DFT results

GFN1-xTB (tight binding) run on rhombohedral BiTe (space group R3̄m, #166), (0001) biaxial strain, ε = +2.25% (remark: doubtful: it relaxed to a cell whose proportions differ from the given one's by over 8%) finished: E(ε) − E(0) = 4.928 meV/atom, average in-plane stress (σxx + σyy)/2 (tensile > 0) = 1.354 GPa
PET-OMAD-S (machine-learned potential) run on tetragonal As₂Au₂Li (space group I4/mmm, #139) finished: lowest zone-center optical phonon frequency (negative if imaginary) = -57.79 cm-1
SevenNet-l3i5 (machine-learned potential) run on rhombohedral HfO₆SnZn₂ (space group R3, #146) finished: isotropic shear modulus μ (Hill approximation) = 69.80 GPa, polycrystalline Young's modulus (Hill) = 183.2 GPa, elastic stiffness c11 = 281.9 GPa, elastic stiffness c12 = 132.7 GPa, elastic stiffness c13 = 107.8 GPa, elastic stiffness c33 = 220.8 GPa
DFT (PBEsol) run on monoclinic AlAs₄GaIn₂ (space group Pm, #6), uniaxial strain ∥ [100]: +0.5% finished: longest Al bond length in the first coordination shell = 2.476 Å, mean transverse strain ε_trans = -0.131 %
GFN1-xTB (tight binding) run on trigonal C₆Si₅Sn (space group P3m1, #156) finished: lowest zone-center optical phonon frequency (negative if imaginary) = 81.19 cm-1
PW91 run on CdO₂Sn, 2D form (remark: doubtful) finished: electron affinity = 2.09 eV
DFT (r2SCAN) run on tetragonal Bi₂O₆SrTi (space group P4/mmm, #123) finished: E_f = -1.30 eV/atom
PET-MAD-S 1.6 (machine-learned potential) run on trigonal In₆N₅P (space group P3m1, #156) finished: isotropic shear modulus μ (Hill approximation) = 44.11 GPa, polycrystalline Young's modulus (Hill) = 117.8 GPa, elastic stiffness c11 = 180.4 GPa, elastic stiffness c12 = 92.84 GPa, elastic stiffness c13 = 82.08 GPa, elastic stiffness c33 = 201.3 GPa
revTPSS run on rhombohedral CdPbSSe (space group R3m, #160), uniaxial strain ∥ [0001]: +2%, transverse dimensions constant finished: E(ε) − E(0) = 2.596 meV/atom, uniaxial tensile stress (negative in compression) = 1.710 GPa
DFT (PBE) run on 2H-AlN finished: static εr = 8.7; vs expt.: static permittivity 8.9 (hexagonal, at 1 MHz)
DFT (PBE) run on Mo6C5 (space group C2/m) finished: E_f = 0.01 eV/atom
DFT (r2SCAN) run on MoO₆W, 2D form (remark: doubtful) finished: electron affinity = 7.97 eV
DFT (PBEsol) run on AlW3 (space group R-3m) finished: volume per atom = 15.4 Å^3/atom
PET-OMAD-S (machine-learned potential) run on hexagonal Ag₂BGaSi₂ (space group P6̄m2, #187) (remark: without LO-TO splitting) finished: maximum zone-center phonon frequency (no LO-TO splitting) = 518 cm-1
BLYP run on orthorhombic O₆SnSr₂Zr (space group Amm2, #38) (remark: doubtful) finished: E_f = -2.86 eV/atom
hybrid DFT (HSE06) run on InCrBr3 (space group P21/c) finished: highest spin moment of any atom = 3.727 μ_B